Simulation summary

With r2SCAN, we obtain for Hf2Ta5In (P4/mmm) a magnetic moment of 0.00 Bohr magnetons per atom. With r2SCAN, we obtain for GeF3 (P21/c) a magnetic moment of 0.00 Bohr magnetons per atom. Calculations on Au2SnSb3 (R-3) with r²SCAN+rVV10 yield a magnetic moment of 0.00 Bohr magnetons per atom. With r²SCAN+rVV10, we obtain for KNaBiSbSe4 (C2) a magnetic moment of 0.00 Bohr magnetons per atom.